Simulation summary

Ga3As2Sb (space group P2/m, no. 10) (lattice fixed to that of In3As2Sb) was studied in r2SCAN+D3(BJ), where its near-Fermi-level density of states (DOS, window half-width ≈ 0.4 eV) equals 0.448 states/eV per atom.

Ti6CN5 (space group C2/m, no. 12) ((001) in-plane biaxial strain of +3%, no out-of-plane cell relaxation) was studied in PBEsol, where its near-Fermi-level density of states (DOS, window half-width ≈ 0.4 eV) equals 0.418 states/eV per atom.

Fe2CoNi (space group P4mm, no. 99) was studied in RPBE, where its near-Fermi-level density of states (DOS, window half-width ≈ 0.4 eV) equals 1.002 states/eV per atom, its spin polarisation near the Fermi level equals -68.85 % and its largest local magnetic moment (spin contribution) equals 2.767 μB.

VWO5 (space group Pmn2_1, no. 31) was studied in PBEsol, where its near-Fermi-level density of states (DOS, window half-width ≈ 0.4 eV) equals 0.261 states/eV per atom, its spin polarisation near the Fermi level equals 69.12 % and its largest local magnetic moment (spin contribution) equals 0.680 μB.

Within r2SCAN+rVV10, NaNi4Sb12 (space group Im-3, no. 204) is found to have a near-Fermi-level density of states (DOS, window half-width ≈ 0.4 eV) of 0.516 states/eV per atom.

TiMo3Se3Te5 (space group P3m1) (+1.5% biaxial strain in the (0001) plane) was studied in optB88-vdW, where its near-Fermi-level density of states (DOS, window half-width ≈ 0.4 eV) equals 0.275 states/eV per atom.

Within PBEsol, hcp Li (space group P6_3/mmc, no. 194) is found to have a near-Fermi-level density of states (DOS, window half-width ≈ 0.4 eV) of 0.469 states/eV per atom, an arithmetic mean of the Voigt and Reuss shear moduli of 4.49 GPa, a polycrystalline Young's modulus (Hill) of 12.14 GPa, an E − E_bcc of -5.30 meV atom⁻¹ and an aggregate compressional wave velocity VP of 5.866 km/s. In experiments on Li (bcc, Im-3m), the Young's modulus is 11 GPa (298 K). In experiments on Li (cubic, Im-3m), the longitudinal speed of sound is 5.868 km/s (0 K). In experiments on Li (phase not stated), the shear modulus is 4.2 GPa (83 K, low reliability).

YCr5Fe7 (space group Imm2, no. 44) (-2% (001) biaxial strain) was studied in PBEsol, where its near-Fermi-level density of states (DOS, window half-width ≈ 0.4 eV) equals 1.210 states/eV per atom, its spin polarisation near the Fermi level equals -5.04 %, its largest local magnetic moment (spin contribution) equals 1.478 μB, its energy difference ΔE with respect to the unstrained lattice equals 12.41 meV atom⁻¹ and its ⟨σ∥⟩ (tension positive) equals -8.481 GPa.

Ag3Bi2PSe6 (space group P-3m1, no. 164) was studied in PBE (remark: doubtful), where its near-Fermi-level density of states (DOS, window half-width ≈ 0.4 eV) equals 0.123 states/eV per atom.

Within PBEsol, CoSe2 (space group Pa-3, no. 205) (lattice fixed to that of CoTe2) (remark: doubtful) is found to have a near-Fermi-level density of states (DOS, window half-width ≈ 0.4 eV) of 0.640 states/eV per atom.

Ca3TiCP2 (space group P-6m2) (on the lattice of Ca3TiCAs2) was studied in PBE, where its near-Fermi-level density of states (DOS, window half-width ≈ 0.4 eV) equals 0.604 states/eV per atom and its largest local magnetic moment (spin contribution) equals 0.510 μB.

HfTaC2 (space group Cm) (on the lattice of HfZrC2) was studied in PBEsol, where its near-Fermi-level density of states (DOS, window half-width ≈ 0.4 eV) equals 0.274 states/eV per atom.